DFT results

Within r2SCAN, against HSE06's band edges, the N interstitial (N$_\text{i}$) in ordered Ge$_{0.75}$Si$_{0.25}$ (P$\bar{4}$m2) is found to have a position of the defect's donor level below E$_{CBM}$ of 0.61 eV, an acceptor level position above E$_v$ of 0.30 eV and a depth of the deepest CTL from the closest band edge of 0.30 eV.
Substitutional Pt on the Ge site (Pt$_\text{Ge}$) in post-perovskite MgGeO$_3$ was studied in r2SCAN, against HSE06's band edges, where its position of the defect's donor level below E$_{CBM}$ equals 3.33 eV, its acceptor level position above E$_v$ equals 4.03 eV and its depth of the deepest CTL from the closest band edge equals 1.40 eV.